[DFT-PBEsol] Li5CdCu4 (Cmmm): formation energy from the elements = -0.04 eV/atom
[r2SCAN+D3(BJ)] ordered SnS1.75Te0.25 (Pm): formation energy from the elements = -0.51 eV/atom
[DFT-PBEsol] Mg4VPAs6 (Cm): formation energy from the elements = -0.17 eV/atom
[DFT-PBEsol] Cs3F2I (P-3m1): formation energy from the elements = -2.29 eV/atom